Ge3N4 (P63/m), β-Si3N4-type structure, in tension along [2-1-10], other stresses relaxed / r2SCAN meta-GGA (remark: this method missed its lab check) / ideal strength normalized by Young's modulus: 0.182
Zn_Hf near the a-HfO$_2$/a-InGa$_3$Zn$_2$O$_8$ interface, 2.5 Å into the amorphous HfO2 from interface 2, at a site bonded to 6 O / HSE06 hybrid DFT (remark: one site in one model; the glass itself may hold the carrier; includes a wider rearrangement of the stack; involves a charge at which the stack's own anions bond to each other; this method missed its lab check) / vertical transition level relative to the a-InGa$_3$Zn$_2$O$_8$ valence band maximum, q = +3 → +2: 2.46 eV / reorganisation energy released in charge state +2 after vertical charge transition from +3: 1.51 eV / vertical transition level relative to the a-InGa$_3$Zn$_2$O$_8$ valence band maximum, q = +2 → +3: 0.05 eV / reorganisation energy released in charge state +3 after vertical charge transition from +2: 0.90 eV / ΔQ (+3/+2): 4.8 amu^½ Å
amorphous In-Ga-Zn-O (In:Ga:Zn = 2:1:3), H atom (neighbours In at 1.90 Å (which has 5 O), In at 2.06 Å (5 O); nearest O at 2.60 and 2.72 Å) at an O vacancy holding one H (charge 0; as H on metal; the missing O was bonded to 1 In and 2 Zn; nearest metals Zn at 1.9 Å, In at 2.2 Å, Zn at 2.2 Å, In at 2.8 Å and Zn at 3.1 Å) / r2SCAN meta-GGA (remark: not checked against measurements; a learned potential made the glass; it may ionize in a larger cell; this form is never the stable one in HSE06) / isotropic hyperfine constant A$_{iso}$ of ¹H: 90.6 MHz / principal value of A(¹H) with the smallest magnitude: 87.0 MHz / second-strongest principal hyperfine coupling to the hydrogen-1 nucleus: 87.4 MHz / A$_{max}$(¹H) (hyperfine principal value of largest magnitude): 97.6 MHz
layered hexagonal AlN alloyed with Li and Si (12.5% and 25% of the cation sublattice, respectively), flat layers imposed, stress-free, one quasi-random Al30Si12Li6N48 cell / HSE06 on r2SCAN+rVV10 geometries (remark: this method missed its lab check) / theoretical bandgap (counting any defect levels): 3.7 eV